Within CCSD(T)//ωB97X-D3(BJ), the gas-phase dissociation ZrCl2(OiPr) → ZrCl2 + OiPr (remark: not checked against measurements) is found to have a bond dissociation energy at 0 K of 5.53 eV.

Within r²SCAN on HSE06 geometries, the carbon-carbon pair (C_N–C_N) in c-boron nitride (charge +1, spin 1/2, about C2v symmetry, nucleus: B with 3 N at 1.51 to 1.53 Å, 1.93 Å from the atom with the most spin, mean of 2 alike) (remark: in a test radical the isotropic part was over 25% off the all-electron value) is found to have an isotropic component of the boron-11 hyperfine interaction of 0.71 MHz and an A_dip(¹¹B) (A∥ = A_iso + 2A_dip) of 3.14 MHz.

The fluorine-calcium pair (F_i–Ca_Zr) in monoclinic zirconia (charge -3, atom: O with 3 Zr at 1.99 to 2.86 Å, 1 Ca at 2.35 Å, 1 F at 2.39 Å and 1 O at 2.43 Å, 2.3 Å from the defect) was studied in r²SCAN ΔSCF (remark: such values missed their lab check), where its ΔEB(O 1s) relative to the same site in the perfect lattice equals -1.26 eV, its O 1s core-level binding energy shift relative to the average over O sites in the perfect crystal equals -1.48 eV, its initial-state term of ΔEB(O 1s) (defective minus perfect crystal, same site) equals -1.23 eV and its core-hole screening component of the oxygen 1s XPS chemical shift vs. the same crystallographic site in the defect-free crystal equals -0.03 eV.

zinc-blende AlN co-doped with 8.33% Si on the cation sublattice and 8.33% C on the anion sublattice (0 GPa, Al44Si4C4N44 quasirandom supercell, single configuration) was studied in DFT (r2SCAN) (remark: not checked against measurements), where its a lattice parameter equals 4.370 Å.

Within harmonic transition-state theory on r²SCAN+rVV10//rev-vdW-DF2, SiH3Cl* → SiH3* + Cl* on Si-terminated CoSi2(111) with 4.0 Cp nm⁻² preadsorbed (1.49 nm² surface supercell) (remark: the same calculation in rev-vdW-DF2 missed its lab check on clean surfaces' barriers; the layer has a lower arrangement that the search missed; a structure isn't fully relaxed; a lower path, on which other bonds change too, may exist; the barrier may be too low, as DFT didn't follow the whole path) is found to have a log10 kf(200 °C) in s⁻¹ of -2.5, a log10 kf(300 °C) in s⁻¹ of 0.3, a log10 kf(400 °C) in s⁻¹ of 2.3 and a common logarithm of the reaction probability per surface collision from the gas phase at 300 °C, layer blocking not included of -11.8.

Within DFT-PBEsol, diffusion of oxygen along the Σ3 (111)[1-10] symmetrical tilt grain boundary in face-centered cubic iridium (remark: the same calculation in r2SCAN missed its lab check) is found to have an O_i migration barrier, [1-10] direction of 2.27 eV and an O_i migration barrier, [11-2] direction of 2.27 eV.

the gas-phase oxidative addition W(CO)5 + H2S → WH(SH)(CO)5 was studied in transition-state theory with Eckart tunneling on ωB97M-V//ωB97X-D3(BJ) (remark: this method missed its lab check on rates; overstated, as the saddle lies below the reactants; may be far slower at low pressure), where its log10 of the high-pressure-limit rate constant (cm³ molecule⁻¹ s⁻¹) at 100 °C equals -9.8, its log10 of the high-pressure-limit rate constant (cm³ molecule⁻¹ s⁻¹) at 200 °C equals -10.3, its log10 of the high-pressure-limit rate constant (cm³ molecule⁻¹ s⁻¹) at 300 °C equals -10.7 and its log10 of the high-pressure-limit rate constant (cm³ molecule⁻¹ s⁻¹) at 400 °C equals -10.9.

Within rev-vdW-DF2, Ni(iPr-amd)2 adsorbed on Ni/Si-terminated NiSi(111) precovered with 3.9 CH3 per nm² (1.54 nm² cell, iPr-amd: N,N'-diisopropylacetamidinate) (remark: an adsorbed state may be short-lived) is found to have a maximum C–C bond distance in the adsorbate of 1.54 Å, a largest Ni-N bond length inside the adsorbate of 1.96 Å and a largest C-N bond length inside the adsorbate of 1.46 Å.

Within DFT (r2SCAN), an O atom (bonded to 3 In; 3.39 Å from the defect) at an O vacancy (charge +2; the missing O was bonded to 3 In and 1 Ga; nearest metals In at 2.3 Å, In at 2.3 Å, Ga at 2.5 Å, In at 2.9 Å and Ga at 3.6 Å) in amorphous In-Ga-O with In:Ga = 1:2 (remark: such values missed their lab check; a learned potential made the glass; includes a lasting rearrangement of the glass) is found to have a C_Q (e²qQ/h) of ¹⁷O of 5.47 MHz and a ηQ of 0.21.

One impact of a neutral 25 eV H atom on restructured model of amorphous Si3N4 containing NH2 and NH (incident along the normal, aimed at a point 0.1 Å from the highest Si atom, on a line that passes 0.60 Å from H 0.7 Å above the top and 0.66 Å from N at the top, slab at 0 K, at the moment of the greatest force on the projectile) was studied in r²SCAN molecular dynamics (remark: one trajectory, not a mean; a learned potential made the glass), where its force on the bombarding species equals 74.7 eV/Å, its nearest-neighbour projectile–Si separation dNN equals 0.77 Å, its height of the topmost host atom minus that of the projectile equals 2.12 Å and its projectile kinetic energy Ek equals 3.79 eV.

N_O defect near the interface between amorphous HfO2 and the amorphous InGa3Zn2O8 beneath it (distance from interface 1 into the amorphous InGa3Zn2O8: 0.6 Å) was studied in hybrid DFT (HSE06) (remark: one site in one model; a metastable level; the glass itself may hold the carrier; this method missed its lab check), where its Fermi level above the amorphous InGa3Zn2O8 VBM at which charge states 0 and -1 have equal formation energy equals 2.42 eV.

A Zn atom (bonded to 4 O at 1.91 to 2.05 Å) in amorphous In-Ga-Zn oxide (In:Ga:Zn = 10:1:1) (defect-free, quenched sample 6) was studied in r²SCAN with semicore states (remark: such values missed their lab check; a learned potential made the glass), where its C_Q(⁶⁷Zn) equals 26.7 MHz.

Within rev-vdW-DF2, atomic H adsorbed on Si-terminated Mo3Si(110) precovered with 11.8 Si per nm² (1.35 nm² surface supercell) (remark: the surface itself rearranges) is found to have a shortest interfacial H–Si bond, adsorbate H to surface Si of 1.51 Å.

Within r²SCAN+rVV10, one Se atom on free-standing monolayer h-BN, 21.8° tilt grain boundary (pentagons and heptagons, N–N bonds) (at the permeation transition state, relaxed defect with two inequivalent sides, one labeled upper) (remark: bonds of the sheet break open) is found to have a highest harmonic vibrational frequency of the guest (sheet fixed) of 406 1/cm, a wavenumber of the guest's 2nd highest vibration in the harmonic approximation (sheet immobilised) of 283 1/cm and a 3rd highest harmonic frequency of the guest with the sheet frozen, imaginary given as negative of -161 1/cm.

Within PBEsol on r²SCAN+rVV10 geometries, a shorted metal-ferroelectric-metal structure of Pca2_1 Hf0.5Zr0.5O2(001) with Ti-terminated TiN(111) as top and bottom electrodes (8 cation planes thick, ordered alloy, rock-salt TiN strained to fit the film, single domain, polarization counted from cubic fluorite, with Si in place of all the outermost cations at its top interface, polarized away from the top interface) (remark: the same calculation in HSE06 missed its lab check; an interface reacted; the film became distorted at an interface) is found to have an n-type Schottky barrier with polarisation pointing away from the interface of 1.37 eV, a Schottky barrier for electrons ΦBn (P toward the contact) of 0.24 eV, a p-type Schottky barrier with polarisation pointing away from the interface of 2.67 eV and an EF − EV at the interface that the polarisation points towards of 3.81 eV.

An In atom (neighbours O at 2.07, 2.11, 2.27 and 2.38 Å; H at 1.78 Å; nearest metal Ga at 3.28 Å; 1.65 Å from the defect) at an O vacancy holding one H (charge -1; as H on metal; the missing O was bonded to 2 In and 1 Ga; nearest metals In at 1.6 Å, Ga at 2.4 Å, In at 2.4 Å, Ga at 2.8 Å and Zn at 3.1 Å) in amorphous indium gallium zinc oxide with an atomic ratio of In:Ga:Zn = 2:3:1 was studied in LAK on r²SCAN geometries (remark: such values missed their lab check, which had only other elements; a learned potential made the glass; metals trap two of the electrons, and in HSE06 such forms are almost never as stable as charge +1), where its C_Q(¹¹⁵In) equals -443 MHz and its ηQ equals 0.25.